[DFT-LDA] Sc₃Se, slab cut parallel to the (001) plane, thickness ≈ 8 Å: work function = 3.4 eV
[r2SCAN meta-GGA] orthorhombic HfPd₂Cu(1 0 0) surface in Pmmn, 4.5 Å thick layer: DOS near E_F (about ±0.2 eV) = 0.422 states/eV per atom
[HSE06 hybrid DFT] tetragonal Ag₂SiAs₂(1 1 0) surface in I4̄2d, 7.2 Å thick layer: electron affinity χ = 3.8 eV
[rVV10] hexagonal Zr₃Pt₂AuAl₃ in P6̄2m (remark: doubtful: it includes the strain energy of another functional's geometry): formation energy from the elements = -0.8 eV atom⁻¹
[WC] La6C2BiSb in Fm-3m: DOS near E_F (about ±0.4 eV) = 0.759 states/eV per atom
[r2SCAN meta-GGA] MnBi2Te4 in P-1, neutral Bi vacancy (7-fold site), 28-atom cell, from the pure elements (remark: not the ground state): ΔE_f = 1.7 eV
[vdW-DF-cx] orthorhombic Sr₂MgGa₃Sn₄ in C222, Bi on the Sn site (site 1 of 3), 1 out of 12 (remark: doubtful: it includes the strain energy of another functional's geometry): ΔE_sub = 0.2 eV
[r2SCAN+SOC] MgLaIrGe2 in I-4m2, (100) surface, 12.5 Å film: DOS near E_F (about ±0.2 eV) = 0.486 states/eV per atom